Simulation summary

With non-spin-polarized r²SCAN+rVV10//rev-vdW-DF2, we obtain for the reaction AlH(CH3)2I* → AlH(CH3)I* + CH3* on θ-CuAl2(101) (remark: the same calculation in rev-vdW-DF2 missed its lab check; these minima needn't be the lowest) an Ea (forward, from the last local minimum before the TS) of 0.325 eV and a reverse barrier height measured from the first local minimum past the saddle point of 0.663 eV.